Simulation summary

At the EAM (force field) level, the Ni2PtCo2 (10-11) surface (R-3m) (d_slab = 6.7 Å) shows a surface formation energy of 2.24 J m-2.
According to BLYP, Se substituting for Bi in K4Na2AsBi (P-6m2) (1 in 4) (remark: doubtful) has a net spin magnetisation per cell of 0.091 Bohr magnetons and a maximum spin magnetic moment on a single atom of 0.003 Bohr magnetons.
At the DFT (LDA) level, the (0001) facet of manganese (Mn) (P6_3/mmc) (d_slab = 5.9 Å) shows a density of states within about 0.2 eV of the Fermi energy of 1.794 states/eV per atom.
According to rMS-RPBEl, a (010) film of VMo2 (about 11 Å thick ({110} on the underlying cubic axes)) has a density of states within about 0.2 eV of the Fermi energy of 0.840 states/eV per atom.
According to DFT (PBEsol), the (010) surface of MgLa2ZrO6 (P21/c) (5.8 Å film) has a VBM depth below vacuum of 5.18 eV.
According to DFT (r2SCAN), In5GaP3As3 (Pm) has a theoretical widest gap in the density of states around EF of 0.439 eV and a theoretical energy of the lowest unoccupied state relative to the highest occupied state of 0.439 eV.
According to DFT (LDA), the (110) surface of AuAlS2 (P2/c) (12.6 Å film) has a VBM depth below vacuum of 6.00 eV.
At the DFT (r2SCAN) level, a neutral Ta vacancy (site 4 of 4) in Hf3Ta4NbC8 (Cm) (48-atom cell) shows a density of states within about 0.4 eV of the Fermi energy of 0.250 states/eV per atom.
At the HSE03 level, neutral V_P in ScBa2P2 (C2/c) (supercell of 30 atoms) shows a density of states within about 0.4 eV of the Fermi energy of 0.639 states/eV per atom.
According to DFT (PBEsol), the SnZr4PN2 (11-20) surface (P-6m2) (d_slab = 8.3 Å) has an E_vac − EF of 3.39 eV.
According to SOGGA, Al4Ir7RuTi4 (I4_1/amd) (distant dopant pair) (remark: doubtful: it includes the strain energy of another functional's geometry) has a pair interaction energy (negative = attractive) of -0.002 eV.
According to DFT (PBEsol), the Hg3S2Se (11-20) surface (P3m1) (d_slab = 8.4 Å) (remark: doubtful: the cells may differ in a second way, such as a distortion that only some of them made, so their differences needn't come from the stated change) has a surface formation energy of 0.20 J m-2.